First-principles data

Cs2KCmF6 (P-1) | r2SCAN | mean atomic volume: 22.0 Å³/atom